BaTaV2O8 (space group P1) / r²SCAN+U / mean Bader basin volume (Ba) 25.0 Å³ / mean Bader basin volume (Ta) 9.2 Å³ / mean Bader basin volume (V) 8.2 Å³ / mean Bader basin volume (O) 17.3 Å³
AgLaCa2F8 (space group I4/mmm) / r²SCAN / mean Bader basin volume (Ag) 18.6 Å³ / mean Bader basin volume (Ca) 11.6 Å³ / mean Bader basin volume (La) 17.9 Å³ / mean Bader basin volume (F) 14.4 Å³
Ca2Al(OH)6Br·2H2O (space group P-1) / r²SCAN+rVV10 / mean Bader basin volume (Ca) 11.6 Å³ / mean Bader basin volume (Al) 3.2 Å³ / mean Bader basin volume (O) 16.7 Å³ / mean Bader basin volume (H) 2.9 Å³ / mean Bader basin volume (Br) 37.1 Å³
MoSe4Cl (space group P-1) / r²SCAN+rVV10 / mean Bader basin volume (Mo) 13.0 Å³ / mean Bader basin volume (Se) 25.8 Å³ / mean Bader basin volume (Cl) 28.7 Å³